pristine Rh(111), surface Rh atom (bonded to 9 Rh, and to C of the adsorbate; level with the adsorbate-free surface's top heavy atom; one of 3 alike) beside reacted ZnMe2 (split into CH3Zn (on Rh) and CH3 (on Rh)), adsorbate coverage of 1.01 per nm² by RPBE ΔSCF on r²SCAN+rVV10 geometries (remark: its lab check passed, but had no case like this; other products may be lower) => Rh 3d5/2 core-level binding energy (CLBE, Fermi-level reference, aligned to one measured peak) 306.94 eV, XPS chemical shift of Rh 3d5/2 from the substrate component -0.28 eV